Computed values

Within HSE06 on r2SCAN geometries, an In atom (bonded to 5 O at 2.07 to 2.21 Å) in melt-quenched amorphous InGaZnO₄ (quench rate 3 K/ps) (quenched, defect-free, sample ID 5) (remark: such values missed their lab check, which had only other elements; a learned potential made the glass) is found to have a ¹¹⁵In nuclear quadrupole coupling constant (C_Q) of 290 MHz.

An In atom (bonded to 6 O at 2.11 to 2.33 Å) in In-Ga-Zn oxide (amorphous, 3:1:1 metal atomic ratio) (quenched, defect-free, sample ID 4) was studied in LAK on r2SCAN geometries (remark: such values missed their lab check, which had only other elements; a learned potential made the glass), where its ¹¹⁵In nuclear quadrupole coupling constant (C_Q) equals -182 MHz.